Simulation summary

Calculations on Li2ThSnSe4 (No. 10) (under biaxial strain of -2% in the (001) plane) with r²SCAN yield a first-shell Li bond distance (max.) of 2.923 Å and a strain component in the direction normal to (001) of 1.238 %.

With r²SCAN, we obtain for Li4CuNBrCl (Imm2) (-0.5% biaxial strain in the (010) plane) a first-shell Li bond distance (max.) of 1.992 Å and a strain component in the direction normal to (010) of 0.327 %.